Computed values

| Formula | Symmetry | System | Method | Remark | Result |
|---|---|---|---|---|---|
| monoclinic HfO2 | P21/c | interstitial Ca, in the lowest form on its migration path | PBEsol | a rival form or path lies close; not checked against measurements | lowest principal value of the elastic dipole (positive if it expands the crystal) (charge +2, Fermi level at the valence band top) 7.8 eV; middle principal value of the elastic dipole (positive if it expands the crystal) (charge +2, Fermi level at the valence band top) 19.3 eV; highest principal value of the elastic dipole (positive if it expands the crystal) (charge +2, Fermi level at the valence band top) 23.2 eV |
| w-AlN | - | pair made of a B atom occupying an Al lattice site and the H interstitial, in its lowest form at each charge | r²SCAN | not checked against measurements | lowest principal value of the elastic dipole (positive if it expands the crystal) (charge +1, Fermi level at the valence band top) -12.4 eV; middle principal value of the elastic dipole (positive if it expands the crystal) (charge +1, Fermi level at the valence band top) -6.0 eV; highest principal value of the elastic dipole (positive if it expands the crystal) (charge +1, Fermi level at the valence band top) 5.9 eV |